First-principles data

1. Cs1 Mo4 O28 P7 (P1̄, No. 2): r2SCAN+U shifted to the HSE06 gap refractive index at long wavelengths 1.73, electronic permittivity 3.00, refractive index at 589 nm 1.77, birefringence at long wavelengths 0.140, birefringence at 589 nm 0.153, Abbe number 27